Calculated properties

TaPtZn2 [P4mm] by HSE06 => lowest optical phonon at the zone centre (negative if imaginary) 101.2 cm⁻¹
Au2Pd2In [No. 12] by r2SCAN => resistivity at 300 K 4.9 μΩ cm
Co2CdGe2 [No. 164] by r2SCAN => density 8.415 g/cm³, mean distance to the nearest neighbour 2.367 Å, lattice constant a 4.284 Å, lattice constant c 4.663 Å, mean distance from the Cd site to its 6 nearest neighbours 2.584 Å
WRuCoNi [Pmmm], +3% biaxial strain in the (001) plane by PBEsol+SOC => density of states within about 0.2 eV of the Fermi level 0.843 states/eV per atom, largest spin moment on one atom 0.573 μB, largest orbital moment on one atom, in size 0.037 μB